Ge4STe3 (R-3m)
functional: DFT (PBEsol)
bulk modulus: 59 GPa

CaSnSr (No. 216)
functional: DFT (PBEsol)
bulk modulus: 30 GPa

Cs2GeHgS4 (No. 5)
functional: PET-OMat-S (machine-learned potential)
bulk modulus: 19 GPa

Al2S2Se (Immm)
functional: rev-vdW-DF2
bulk modulus: 66 GPa

LaCoIrGe2 (I-4m2)
functional: DFT (PBEsol)
bulk modulus: 135 GPa

Au3GeLa (No. 8)
functional: PET-OMat-S (machine-learned potential)
bulk modulus: 86 GPa

MoSnW6 (No. 200)
functional: DFT (PBEsol)
bulk modulus: 279 GPa

AgAlTi6 (No. 187)
functional: PET-OMat-S (machine-learned potential)
bulk modulus: 106 GPa

CaS3Sr2 (No. 164)
functional: r2SCAN meta-GGA
bulk modulus: 55 GPa

Ge2Hg2P3Sb (No. 5)
functional: DFT (PBEsol)
bulk modulus: 66 GPa

Ba2MgS2Br2 (I4/mmm)
functional: PET-OMat-S (machine-learned potential)
bulk modulus: 35 GPa

AgAuZnGeTe4 (I-4)
functional: DFT (PBEsol)
bulk modulus: 52 GPa

As2CuGa3Se2 (No. 115)
functional: r2SCAN meta-GGA
bulk modulus: 71 GPa

AgIrTi4 (No. 123)
functional: PET-OMat-S (machine-learned potential)
bulk modulus: 133 GPa

LiNOTi (No. 59)
functional: DFT (PBEsol)
bulk modulus: 153 GPa

AlAs5Ga2Tl2 (No. 160)
functional: PET-OMAD-S (machine-learned potential)
bulk modulus: 55 GPa

Sb4S2TeSe3 (Pm)
functional: rVV10
bulk modulus: 36 GPa

Ag3CrSe4 (No. 215)
functional: DFT (PBEsol)
bulk modulus: 24 GPa

Ag2GeS2Te (Imm2)
functional: DFT (PBEsol)
bulk modulus: 59 GPa

CoMoTiV (No. 216)
functional: MACE-MPA-0 (machine-learned potential)
bulk modulus: 194 GPa

TaW (No. 67)
functional: r2SCAN meta-GGA
bulk modulus: 254 GPa

BaAs2 (P21/m)
functional: MACE-MPA-0 (machine-learned potential)
remark: doubtful: it relaxed to a cell whose proportions differ from the given one's by over 8%
bulk modulus: 30 GPa

OSc6Se3Te2 (No. 12)
functional: SevenNet-l3i5 (machine-learned potential)
bulk modulus: 82 GPa

gamma-AlTi (No. 123)
functional: PET-OMAD-S (machine-learned potential)
bulk modulus: 107 GPa
experiment: AlTi (γ, P4/mmm): bulk modulus 111 GPa